Relaxed structures from a DFT study of the aqueous cleavage of the Si-O bond of SiF3-OSiH3 (a cluster model of SiO2) by HF; no further explicit waters

They can include metastable forms and fragments. Learned potentials proposed many of the starting structures.

The reactants' complex (4 F, 4 H, 1 O and 2 Si atoms, singlet), relaxed in B3LYP-D4 in a continuum of water:
11
pbc="F F F"
F 1.637 0.579 -1.7
Si 0.087 0.265 -1.592
F -0.121 -1.258 -1.982
F -0.611 1.106 -2.743
O -0.532 0.644 -0.195
Si -0.736 0.612 1.457
F 1.524 -1.465 0.495
H -1.793 1.598 1.766
H -1.155 -0.746 1.858
H 0.538 0.994 2.101
H 1.162 -2.328 0.535

The products' complex (4 F, 4 H, 1 O and 2 Si atoms, singlet), relaxed in B3LYP-D4 in a continuum of water:
11
pbc="F F F"
F -1.338 -1.452 3.065
Si -0.525 -0.664 1.973
F -1.499 0.293 1.197
F 0.597 0.181 2.677
O -0.469 -0.31 -1.908
Si 0.59 0.931 -1.601
F 0.129 -1.69 0.98
H 1.096 0.869 -0.205
H -0.189 2.172 -1.797
H 1.751 0.892 -2.524
H -0.142 -1.222 -1.857

An intermediate (4 F, 4 H, 1 O and 2 Si atoms, singlet), relaxed in B3LYP-D4 in a continuum of water:
11
pbc="F F F"
F 1.603 0.452 -0.19
Si 1.06 -1.058 -0.335
F 0.384 -1.56 -1.701
F 2.536 -1.68 -0.664
O -0.647 -0.23 0.057
Si -1.007 1.428 0.388
F 0.808 -1.96 0.967
H -0.25 1.813 1.592
H -2.464 1.431 0.613
H -0.619 2.211 -0.798
H -1.404 -0.847 0.071
